First-principles data

FeHf₃ in Cmcm, +2% equibiaxial strain in (001) by DFT (r2SCAN) => DOS near EF (about ±0.2 eV) 1.095 states/eV per atom, ΔE vs. the undeformed cell 7.955 meV atom⁻¹, half-trace of the in-plane stress tensor (compression negative) 3.341 GPa